{"compound": "Ge₂H₆O₂S", "space_group": "Cmcm, No. 63", "system": "[010] axis strained by -2.25%, remaining dimensions unchanged", "method": "GW (G0W0 from HSE06)", "theoretical minimum direct energy gap [eV]": 5.716}